| compound | symmetry | system | theory | theoretical widest gap near the Fermi level [eV] | theoretical gap between filled and empty levels [eV] |
|---|---|---|---|---|---|
| AsBr₃Cl₂Mg₄ | P31m, no. 157 | neutral Br antisite on the Cl site (Br_Cl), 30-site supercell | HSE06@PBE | 3.022 | 3.022 |